First-principles data

- CoRu2 [P-6m2], (11-20) surface plane, film 5.3 angstroms in thickness: PBEsol net magnetic moment 0.59 μB/atom
- RuLa2CaO6 [P21/c], Ag atom occupying a Ca lattice site, site fraction 1/4: PBEsol net spin moment of the cell 9 μB, largest spin moment on one atom 1.325 μB
- Zn4Au3Rh2 [P-3m1], (10-10) surface plane, film 11.1 angstroms in thickness: PBEsol surface energy 1.67 J/m2
- PdNaKSe2 [Cmc21], (110) surface plane, film 7.1 angstroms in thickness: WC ionization energy 3.53 eV